| crystal | space group | case | functional | remark | result |
|---|---|---|---|---|---|
| Mg₁₄SiBi | No. 38 | neutral vacant Mg site (VMg) (site 1 of 7), calculated in a cell of 32 atoms | DFT (PBE) | - | near-Fermi-level density of states (DOS, window half-width ≈ 0.4 eV) 0.459 states/eV per atom |
| NiBNBi | No. 129 | isolated sheet, thickness of 2 layers | DFT-LDA | - | near-Fermi-level density of states (DOS, window half-width ≈ 0.2 eV) 0.282 states/eV per atom |
| TiRuIrAl | No. 99 | neutral Ru on the Ir site (RuIr), 32-atom cell, μ_i = μ_i(pure element) | DFT (r2SCAN) | doubtful: it includes the strain energy of another functional's geometry | ΔE_f -0.01 eV |
| Ti | Fm-3m | neutral Ti interstitial, 36-atom cell, from the pure elements | DFT (r2SCAN) | - | ΔE_f 2.71 eV |
| ordered Ge₀.₇₅Sn₀.₂₅ | No. 12 | (110) surface plane, H-passivated thin film, t = 8.0 Å | DFT (r2SCAN) | doubtful: it includes the strain energy of another functional's geometry | surface energy γ relative to the bulk crystal and gas-phase H₂ 0.402 J/m² |
| Fe₅Ni | No. 65 | (010) surface plane, film 18.1 angstroms in thickness | MEAM (force field) | - | surface formation energy 2.32 J/m² |
| Cd2SnSe3 | P-3m1 | - | DFT (PBE) | doubtful | near-Fermi-level density of states (DOS, window half-width ≈ 0.4 eV) 0.091 states/eV per atom |
| Ti₃MoN₂ | No. 44 | (100) surface plane, film 4.1 angstroms in thickness | DFT (PBE) | - | theoretical band-gap energy 0.00 eV |
| Na₂LiRh₃O₆ | No. 12 | (010) surface plane, film 4.7 angstroms in thickness | r²SCAN+D3(BJ)-ATM | - | vacuum work function 3.65 eV |
| rock-salt RbCl | Fm-3m | (001) surface, 13.1 Å film | r²SCAN+D3(BJ) | - | ionisation energy 6.34 eV |
| Si₅C | No. 119 | - | RPBE | - | near-Fermi-level density of states (DOS, window half-width ≈ 0.4 eV) 0.083 states/eV per atom |
| Ga4AlN3P2 | R3m | (11-20) surface, 5.1 Å film | DFT-LDA | - | ionisation energy 5.36 eV |
| CsRb3H4 | Pm-3m | - | PW91 | - | effective mass of electrons 0.48 m_e |
| HfZrO4 | I41/a | - | DFT (PBEsol) | - | lattice constant a 5.056 angstrom; cell parameter along the c axis 10.32 angstrom |
| ordered In₀.₅Al₀.₅P₀.₇₅As₀.₂₅ | No. 1 | neutral vacant As site (VAs), +0.5% biaxial strain in the (001) plane of the ordered structure, 32-atom supercell | HSE06@PBE | - | theoretical largest spacing between adjacent energy levels near the Fermi level 1.256 eV; cell spin magnetic moment 1 μ_B; largest local magnetic moment (spin contribution) 0.096 μ_B |
| InCr2FeO4Cl4 | - | sheet | HSE03 | not the ground state | magnetic moment per atom 0.92 μB/atom |
| IrPtRh4Co6 | P1 | - | r²SCAN+rVV10 | doubtful: it includes the strain energy of another functional's geometry | ΔH_mix relative to IrRh₂Co₃ (Cm) and PtRh₂Co₃ (Cm) 2.007 meV per atom |
| Ti3CN2 | C2/m | - | SevenNet-l3i5 (machine-learned potential) | without LO-TO splitting | maximum zone-center phonon frequency (no LO-TO splitting) 632 cm^-1 |
| ZnFe₇ | No. 123 | mid pair | DFT (r2SCAN) | - | near-Fermi-level density of states (DOS, window half-width ≈ 0.4 eV) 0.625 states/eV per atom; spin polarisation of the electronic states near the Fermi level -53.96 %; cell spin magnetic moment 36.61 μ_B; largest local magnetic moment (spin contribution) 2.775 μ_B; defect pairing energy (negative when pairing is favourable) 0.106 eV |
| MgCd3Zn2O6 | P3m1 | Al substituting for Zn (site 1 of 2), 1 in 6 | DFT (r2SCAN) | - | lattice constant a 3.379 angstrom; cell parameter along the c axis 16.92 angstrom; average bond length at the dopant site (4 nearest neighbors) 1.811 angstrom; volumetric strain based on volume per atom -0.873 % |
| ordered Hf₀.₅Zr₀.₅GeO₄ | No. 82 | Si substitutional on Ge (SiGe) (site 2 of 2), 1 out of 4 | DFT (PBE) | - | lattice constant a 4.866 angstrom; cell parameter along the c axis 10.63 angstrom; average bond length at the dopant site (4 nearest neighbors) 1.682 angstrom; volumetric strain based on volume per atom -1.547 % |
| Hg₇Se₂Te₅ | No. 8 | - | Stillinger-Weber (force field) | - | Debye temperature from elastic constants 144.7 K |
| B2 CoAl | - | (110) surface plane, film 4.0 angstroms in thickness | DFT (r2SCAN) | doubtful: it includes the strain energy of another functional's geometry | surface formation energy 2.59 J/m² |
| ordered K₂Se₂.₅S₀.₅ | No. 8 | - | DFT (PBEsol) | - | effective mass of electrons 0.46 m_e |